DFT results

Crystal & Theory & T2* (Ramsey) [µs] & Hahn-echo coherence time T$_2$ [ms] \\
\hline
diamond NV⁻ (side Si, strain ε = (+1, +1, 0)%, ¹³C abundance 0.56%, ²⁹Si abundance 10%) & r2SCAN hyperfine tensors in a cluster-correlation expansion & 3.12 & 1.78 \\